First-principles data

According to PET-MAD-S 1.6 (machine-learned potential), the (0 0 1) surface plane of orthorhombic Bi1 F3 [No. 63] (10.9 Å slab) has a surface energy per unit area of 0.44 J/m2.
At the HSE06 hybrid DFT level, the (0001) surface plane of rhombohedral Co3 Hf2 Sc2 [No. 166] (14.0 Å slab) shows a calculated energy band gap of 0.00 eV.
According to rVV10, Te incorporated on the Bi sublattice (site 1 of 2) in monoclinic Bi1 S2 [No. 12] (1-in-12 replacement) has a substitutional energy of 1.71 eV.
According to r2SCAN meta-GGA, the (1 0 1) surface plane of tetragonal Ba5 O4 [No. 87] (9.3 Å slab) (remark: doubtful: the gap is so narrow that the bands may be crossed or inverted) has a calculated energy band gap of 0.02 eV.
At the HSE06 hybrid DFT level, the (1 0 0) surface plane of tetragonal In1 Ni2 Pu2 [No. 127] (7.1 Å slab) (remark: not the ground state) shows a D(E) averaged from about 0.2 eV below to about 0.2 eV above E_F of 0.474 states/eV per atom, a spin polarization around the Fermi energy of 23.95 % and a largest local spin magnetic moment μ_spin of 4.843 Bohr magnetons.
At the MACE-MPA-0 (machine-learned potential) level, tetragonal Ag1 Al3 Ni2 [No. 123] shows an atomic volume of 13.5 Å3/atom.
According to AM05, a neutral missing Sb atom (next to 1 Al and 3 In) in monoclinic Al2 As4 In5 Sb3 [No. 8] (28-atom supercell, referenced to the pure elements) (remark: doubtful: it includes the strain energy of another functional's geometry) has a ΔE_f of 2.36 eV.
According to HSE06 hybrid DFT, the (11-20) surface of TaWN2 [P3m1] (7.5 Å film) has an ionization potential (IP) of 3.80 eV.
According to B1WC, Bi incorporated on the Se sublattice (site 3 of 6) in triclinic ordered In0.625Ga0.375Te0.25Se0.75 [No. 1] (1-in-12 replacement) has a calculated largest eigenvalue gap in the neighborhood of the Fermi level of 0.577 eV and a calculated E_gap (HOMO-LUMO) of 0.000 eV.
According to r2SCAN meta-GGA, tetragonal Cr2 Ga1 [No. 139] (remark: doubtful) has a c of 8.459 Å.
According to BEEF-vdW, a thin (10-10)-oriented layer of Fe3 Ga1 (~13 Å thick, outermost Fe replaced by Ti) (remark: doubtful) has a work function Φ of 4.36 eV.
According to DFT-LDA, the (1 1 0) surface plane of tetragonal Ga4 Mn5 V1 [No. 123] (6.0 Å slab) (remark: doubtful: it includes the strain energy of another functional's geometry) has a surface energy per unit area of 2.22 J/m2.
At the HSE06 hybrid DFT level, Au substituting for Al in B2 IrAl [Pm-3m] (1 in 16) shows a D(E) averaged from about 0.4 eV below to about 0.4 eV above E_F of 0.101 states/eV per atom.
According to DFT (PBEsol), monoclinic As2 Nb1 Te2 V1 [No. 15] has an E_f of -0.39 eV per atom.
According to HSE06 hybrid DFT, neutral Al on the Ga site in orthorhombic Al3 Ga1 N3 P1 [No. 38] (64-site supercell) has a calculated largest eigenvalue gap in the neighborhood of the Fermi level of 0.319 eV and a calculated E_gap (HOMO-LUMO) of 0.319 eV.
At the HSE06 hybrid DFT level, monoclinic ordered SrTe1.5Se1.5 [No. 8] shows a strong-absorption onset (α = 10 μm⁻¹) of 2.160 eV, a reflectance (589 nm) of 37.10 %, a refractive index n (λ = 589 nm) of 4.081, an extinction coefficient κ (λ = 589 nm) of 0.369, a refractive index n (λ = 193 nm) of 1.718 and an extinction coefficient κ (λ = 193 nm) of 1.801.